Calculated properties

TlCuZrSe3 (space group Cmcm) / DFT-r2SCAN / total magnetic moment per atom 0.00 μB per atom